r²SCAN+rVV10 predicts that the etch step H2O2(g) → H2O (near the surface, with no covalent bond to it) + O (on the site's own Si and its neighbour H), with the surface's Si-H (the named bond) parted (the first reaction of H2O2 near the Si-H end group's bond of (*Si)(*SiH)2SiH) on H-Si(110) surface with each top Si atom singly terminated (1.25 nm² cell) has a change in the cell's outward dipole (at the transition state, from the surface before the step) of -0.11 e Å, a Hirshfeld charge of the reacting H atom (at the transition state) of 0.00 e and a change in the cell's outward dipole (with the products adsorbed, from the surface before the step) of 0.01 e Å.